First-principles data

Compound  Space group  Case  Method  Remark  Result
EtSH adsorbed on bare Rh(111)  -  coverage 1.01 per nm², reacted: split into C2H5S (on Rh) and H (on Rh), 1 S-H bond opened  rev-vdW-DF2  the same calculation in r2SCAN+rVV10 missed its lab check; other products may be lower  reactive adsorption energy from the gas (negative if exothermic) -2.62 eV
amorphous HfO2 with 6.7 OH per nm²  -  C atom (bonded to 3 F and C; C-F 1.33 to 1.35 Å, C-C 1.54 Å) of intact adsorbed hexafluoroacetylacetone (enol), coverage 0.84 per nm²  HSE06 ΔSCF on r²SCAN+rVV10 geometries  not checked against measurements; one small patch, and a learned potential made the glass; at best metastable, as a reacted form is lower; a bond of the surface opens  core-level C 1s binding-energy shift (relative to C bonded to 3 F and C in gaseous Hhfac, 1.34, 1.34, 1.34 and 1.52 Å from its heavy neighbours) -1.95 eV
freestanding 1T-PtS2 monolayer with one Ni adatom  -  -  r²SCAN+rVV10  such values missed their lab check  transition level above valence band (+2/+1) -0.62 eV; transition level below conduction band (+2/+1) 2.68 eV; transition level relative to the vacuum level (+2/+1) -7.30 eV
amorphous SiO2 with 4.1 OH per nm²  -  reaction [C2H3O2]* + HfCp(NMe2)3 → NMe2* + [C2H3O2]Hf(C5H5)(NMe2)2 (HfCp(NMe2)3 = (cyclopentadienyl)tris(dimethylamido)hafnium) at a full inhibitor layer of acetic acid (bound by AcOH + OH* → C2H3O2* + H2O; 3.4 per nm²), less one molecule per cell,, 1.45 nm² cell  HSE06-D3(BJ)//r²SCAN+rVV10  not checked against measurements; one patch of a glass that a learned potential made; the separated products may be too high; the slab has a lower form  reaction energy (from the separated reactants to the separated products) -0.34 eV
aqueous [InCl2(H2O)4]⁺  -  octahedral, singlet  ωB97M-V/SMD//B3LYP-D4 with no outer waters  -  Wiberg bond order from In to Cl 0.70; lowest Wiberg bond order from In to water 0.26; highest Wiberg bond order from In to water 0.27
HfCp(NMe2)3 adsorbed on amorphous Si3N4 with 4.3 NH2 and 4.3 NH per nm²  -  coverage 0.86 per nm², intact  r²SCAN+rVV10  one small patch, and a learned potential made the glass; the surface is metastable, as it has a lower form  net Bader charge on the adsorbate 0.00 e; vacuum level shift on adsorption 0.20 eV
underdense amorphous InGaZnO4 of density 4.75 g/cm³  -  Zn atom (bonded to 4 O at 1.89 to 2.10 Å), quenched structure 8, no defects  r2SCAN  such values missed their lab check; a learned potential made the glass  quadrupole coupling C_Q of ⁶⁷Zn -21.2 MHz; field-gradient asymmetry η 0.71
reaction AlH3(N(CH3)3)* → AlH2(N(CH3)3)* + H* on Al-terminated θ-CuAl2(001) precovered with 2.2 acac per nm²  -  1.83 nm² cell, acac: acetylacetonate  harmonic transition-state theory on rev-vdW-DF2  this method missed its lab check on clean surfaces' barriers; the layer has a lower arrangement that the search missed; the barrier may be too high, as the path starts above the reactants' lowest state; the layer rearranges into a higher form than its reference, and a lower one may exist; may be too fast, as any rise to the separated fragments isn't counted  log10 of the reaction probability per collision from the gas (300 °C, if the layer doesn't block it) -4.4
bare p(2×2) buckled-dimer (100) surface of silicon modified by adding 5.1 chlorine atoms per square nanometer  -  recoil ejection of Cl from the surface, chlorine at the very top of the slab, attached through 1 Cl–Si bond, recoiling perpendicularly outward, 0 K, 1.18 nm² cell  PBEsol on r²SCAN geometries  the same calculation in r2SCAN missed its lab check on differences between elements' cohesive energies  frozen-atom removal energy (to take neutral Cl far away with every atom frozen) 4.33 eV
a parallel bilayer of WS2 midway between AbA BcB and AbA CaC stacking  -  at -4% biaxial strain, sites lettered from the bottom, anions in capitals  rev-vdW-DF2  not checked against measurements; sensitive to the choice of valence shells  energy relative to AbA BcB stacking 12.92 meV per unit cell; interlayer spacing between the facing atomic planes 3.211 Å
(2×2) phase of fcc-site O on Ir(111) at 1/4 ML coverage  -  surface Ir atom (bonded to 9 Ir, and to F of the adsorbate; 1.2 Å below the adsorbate-free surface's top heavy atom; one of 3 alike) beside reacted ClF3 (split into Cl (on Ir) and 3 × F (on Ir)), 0.98 nm⁻² coverage  PBEsol ΔSCF on r²SCAN+rVV10 geometries  its lab check passed, but had no case like this; other products may be lower  core-level Ir 4f7/2 binding energy (from the Fermi level, calibrated to one measured line) 60.83 eV; core-level Ir 4f7/2 binding-energy shift (relative to the substrate's own line) 0.02 eV
Langmuir–Hinshelwood step cyclo[C(C(C)(CH2))CCHC(CH3)(O)CHCH](a) + O(a) → cyclo[C(C(C)(CH2))CCC(CH3)(O)CHCH](a) + OH(a) over Ru(10-11)  -  -  rev-vdW-DF2  this method missed its lab check; the barrier may be too low, as DFT didn't follow the whole path  activation barrier from the separately adsorbed reactants 1.60 eV
amorphous Al2O3 film surface with an areal OH density of 7.2/nm²  -  MoCl5 adsorbed on a full inhibitor layer of hexanethiol (bound by HexSH + OH* → C6H13S* + H2O; 4.5 per nm²), less one molecule per cell,, surface cell area 1.11 nm²  optB88-vdW//r²SCAN+rVV10  not checked against measurements; includes a rearrangement of the surface; one patch of a glass that a learned potential made; the slab has a lower form  molecular adsorption energy (negative if bound) -1.05 eV
Y,F-codoped polar orthorhombic HfO2 (Pca2₁) with Y on 12.5% of cation sites and F on 6.25% of anion sites  -  stress-free boundary conditions, one quasirandom Hf28Y4O60F4 simulation cell, whole-cell polarization switching that swaps polar and spacer layers  r²SCAN+rVV10  not checked against measurements; another path to the same state is lower  switching barrier 116.2 meV per formula unit
heavily doped SiGe (F-43m) with 0.926% substitution of Si by In ([In] = 2.2×10²⁰ cm⁻³)  -  ordered alloy, periodic dopants in charge state q = 0, undoped lattice parameters from r2SCAN, w/o SOC  r2SCAN  not checked against measurements  dopant scattering potential for holes (rms matrix element times cell volume, between states 0.38 Å⁻¹ apart and 0.14 eV from the band edge) 150 eV Å³
bare GaAs(110) surface  -  C atom (in CH3; bonded to 3 H, and to Ga of the surface) of reacted InMe3 (split into C2H6In (on As) and CH3 (on Ga)), 0.74 nm⁻² coverage  PBEsol ΔSCF on r²SCAN+rVV10 geometries  its lab check passed, but had no case like this; other products may be lower  core-level C 1s binding energy (from the vacuum level of the adsorbate-free surface, calibrated to one measured line) 288.10 eV
Nb  Im-3m  substitutional iron (Fe_Nb)  r2SCAN  it's magnetic in only some functionals  relaxation volume (216-site supercell) -7.1 Å³; distance from the defect atom to the nearest Nb atom 2.80 Å; Bader charge of the Fe defect atom -0.72 e; local magnetic moment of the Fe defect atom along the cell's 2.19 μB
SiH2I2 adsorbed on the Mo(110)(2×1)-O surface with O in threefold hollows at 1/2 ML  -  not dissociated, surface concentration 0.89E14 cm-2  r²SCAN+rVV10  not checked against measurements; at best metastable, as a reacted form is lower in r2SCAN+rVV10  adsorption energy (negative if bound) -0.90 eV
Ti-doped ZnO (P63mc, 2.78% of Zn sites substituted, 1.2×10²¹ cm⁻³)  -  regularly spaced neutral dopants, constrained to the pristine r2SCAN cell, no SO coupling  HSE06 on r²SCAN geometries  not checked against measurements; one dopant per cell can't show mixed charge states  number of free electrons per dopant 2
Ta54C36N10 as a non-crystalline solid  -  quenched from the melt  LDA on PBEsol geometries  some light atoms bonded to each other; one sample is partly crystalline; a learned potential made the glass  density of states at the Fermi level 0.36 states/(eV atom)
SiHF3* -> SiHF2* + F* on RhSi(011) with the MnP structure, Si-terminated, in the b < a < c setting  -  -  optB88-vdW//rev-vdW-DF2  the same calculation in rev-vdW-DF2 missed its lab check; only an estimate, as no saddle converged  activation barrier from the adsorbed reactant 0.07 eV; energy of the transition state relative to the gas-phase reactant -0.25 eV
intermediate in the aqueous oxidation of the Si-Si bond of Si(SiH3)2(OH)-SiH3 (a cluster model of silicon) by HO2⁻  -  4 further explicit waters, etchant at 1 mol/L, multistep oxidation; at this point: adduct  ωB97M-V/SMD//B3LYP-D4  -  Si-Si Wiberg bond order (bond to the leaving group) 0.88; intrinsic atomic orbital charge on the central Si 0.76 e; intrinsic atomic orbital charge on the leaving Si 0.28 e
Ta(NH)I2 on N-terminated ε-TaN(10-11)  -  -  rev-vdW-DF2  -  net Bader charge on the adsorbate -0.58 e; work function change on adsorption (one adsorbate per 1.12 nm²) 0.00 eV; highest harmonic wavenumber of the adsorbate 3305 cm-1
clean W(110)  -  reaction ZrCp(NMe2)3 → Zr(C5H5)(NMe2)2* + NMe2* (ZrCp(NMe2)3 = (cyclopentadienyl)tris(dimethylamido)zirconium), surface cell area 1.13 nm²  r²SCAN+rVV10  this method missed its lab check on barriers; crowded by its periodic images; the adsorbed molecule has a nearly broken bond  activation barrier (from the adsorbed state) 1.03 eV